Simulation summary

According to HSE06, Mg3ZnO4 (Pmma) has an electron Fermi-surface complexity factor calculated with the HSE06 hybrid functional of 1, a HSE06 electron effective mass along the lightest direction of 0.33 m0, a maximum eigenvalue of the electron effective mass tensor at the HSE06 level of 0.36 m0, a min[E_CB2(k) − E_CB1(k)] for k near the CBM (HSE06) of 2.42 eV, an assured N_v*K* for electrons (HSE06) of 1 and an assured m*_DOS,e (HSE06) of 0.34 m0.
At the HSE06 level, SrSi4O9 (P-6c2) shows an electron Fermi-surface complexity factor calculated with the HSE06 hybrid functional of 1, a HSE06 electron effective mass along the lightest direction of 0.49 m0, a maximum eigenvalue of the electron effective mass tensor at the HSE06 level of 0.56 m0, a min[E_CB2(k) − E_CB1(k)] for k near the CBM (HSE06) of 1.25 eV, an assured N_v*K* for electrons (HSE06) of 1 and an assured m*_DOS,e (HSE06) of 0.53 m0.
At the HSE06 level, benitoite-type BaSi4O9 shows an electron Fermi-surface complexity factor calculated with the HSE06 hybrid functional of 1, a HSE06 electron effective mass along the lightest direction of 0.44 m0, a maximum eigenvalue of the electron effective mass tensor at the HSE06 level of 0.77 m0, a min[E_CB2(k) − E_CB1(k)] for k near the CBM (HSE06) of 1.04 eV, an assured N_v*K* for electrons (HSE06) of 1 and an assured m*_DOS,e (HSE06) of 0.61 m0.
According to HSE06, lime (CaO) has an electron Fermi-surface complexity factor calculated with the HSE06 hybrid functional of 3.5, a HSE06 electron effective mass along the lightest direction of 0.55 m0, a maximum eigenvalue of the electron effective mass tensor at the HSE06 level of 0.55 m0, an assured N_v*K* for electrons (HSE06) of 3.5, an assured m*_DOS,e (HSE06) of 1.28 m0 and a HSE06 minimum same-k energy spacing from the lowest conduction band to the next near the conduction band minimum (up to 5 eV) of 4.65 eV.
According to HSE06, Ga4Al2O9 (C2/m) has an electron Fermi-surface complexity factor calculated with the HSE06 hybrid functional of 1, a HSE06 electron effective mass along the lightest direction of 0.31 m0, a maximum eigenvalue of the electron effective mass tensor at the HSE06 level of 0.34 m0, a min[E_CB2(k) − E_CB1(k)] for k near the CBM (HSE06) of 2.69 eV, an assured N_v*K* for electrons (HSE06) of 1 and an assured m*_DOS,e (HSE06) of 0.32 m0.
At the HSE06 level, Mg4Zn3O7 (C2/m) shows an electron Fermi-surface complexity factor calculated with the HSE06 hybrid functional of 1, a HSE06 electron effective mass along the lightest direction of 0.31 m0, a maximum eigenvalue of the electron effective mass tensor at the HSE06 level of 0.32 m0, an assured N_v*K* for electrons (HSE06) of 1, an assured m*_DOS,e (HSE06) of 0.31 m0 and a HSE06 minimum same-k energy spacing from the lowest conduction band to the next near the conduction band minimum (up to 5 eV) of 4.05 eV.
At the HSE06 level, ordered Mg0.7Zn0.3O (Cmmm) shows an electron Fermi-surface complexity factor calculated with the HSE06 hybrid functional of 1, a HSE06 electron effective mass along the lightest direction of 0.31 m0, a maximum eigenvalue of the electron effective mass tensor at the HSE06 level of 0.32 m0, a min[E_CB2(k) − E_CB1(k)] for k near the CBM (HSE06) of 2.1 eV, an assured N_v*K* for electrons (HSE06) of 1 and an assured m*_DOS,e (HSE06) of 0.31 m0.
At the HSE06 level, ScInO3 (R-3) shows an electron Fermi-surface complexity factor calculated with the HSE06 hybrid functional of 1, a HSE06 electron effective mass along the lightest direction of 0.40 m0, a maximum eigenvalue of the electron effective mass tensor at the HSE06 level of 0.49 m0, a min[E_CB2(k) − E_CB1(k)] for k near the CBM (HSE06) of 2.05 eV, an assured N_v*K* for electrons (HSE06) of 1 and an assured m*_DOS,e (HSE06) of 0.45 m0.
According to HSE06, Ca4CdO5 (C2/m) has an electron Fermi-surface complexity factor calculated with the HSE06 hybrid functional of 1, a HSE06 electron effective mass along the lightest direction of 0.43 m0, a maximum eigenvalue of the electron effective mass tensor at the HSE06 level of 0.47 m0, a min[E_CB2(k) − E_CB1(k)] for k near the CBM (HSE06) of 2.17 eV, an assured N_v*K* for electrons (HSE06) of 1 and an assured m*_DOS,e (HSE06) of 0.43 m0.
According to HSE06, wolframite indium tantalate (P2/c) has an electron Fermi-surface complexity factor calculated with the HSE06 hybrid functional of 2.2, a HSE06 electron effective mass along the lightest direction of 0.70 m0, a maximum eigenvalue of the electron effective mass tensor at the HSE06 level of 2.17 m0, a min[E_CB2(k) − E_CB1(k)] for k near the CBM (HSE06) of 0.13 eV, an assured N_v*K* for electrons (HSE06) of 2.2 and an assured m*_DOS,e (HSE06) of 1.82 m0.
At the HSE06 level, zinc peroxide (ZnO2) (Pa-3) shows an electron Fermi-surface complexity factor calculated with the HSE06 hybrid functional of 12.2, a HSE06 electron effective mass along the lightest direction of 1.86 m0, a maximum eigenvalue of the electron effective mass tensor at the HSE06 level of 1.86 m0, a min[E_CB2(k) − E_CB1(k)] for k near the CBM (HSE06) of 0.79 eV, an assured N_v*K* for electrons (HSE06) of 12.2 and an assured m*_DOS,e (HSE06) of 9.85 m0.
At the HSE06 level, barium magnesium disilicate (Ba2MgSi2O7) (P-42_1m) shows an electron Fermi-surface complexity factor calculated with the HSE06 hybrid functional of 1, a HSE06 electron effective mass along the lightest direction of 0.46 m0, a maximum eigenvalue of the electron effective mass tensor at the HSE06 level of 0.55 m0, a min[E_CB2(k) − E_CB1(k)] for k near the CBM (HSE06) of 1.05 eV, an assured N_v*K* for electrons (HSE06) of 1 and an assured m*_DOS,e (HSE06) of 0.48 m0.